{"formula": "lithium yttrium silicide (LiYSi)", "sg": "P-62m", "xc": "r2SCAN+rVV10", "magnetic moment per atom [μ_B/atom]": 0.00}
{"formula": "intermetallic LaPrAl4", "sg": "F-43m", "xc": "r2SCAN meta-GGA", "remark": "4f moments left out", "magnetic moment per atom [μ_B/atom]": 0.00}
{"formula": "NdThP3Se", "sg": "P2_1/m", "xc": "DFT (PBEsol)", "remark": "4f moments left out", "magnetic moment per atom [μ_B/atom]": 0.00}
{"formula": "intermetallic BaPd3", "sg": "R-3m", "xc": "r2SCAN meta-GGA", "remark": "the magnetic order is undecided", "magnetic moment per atom [μ_B/atom]": 0.06}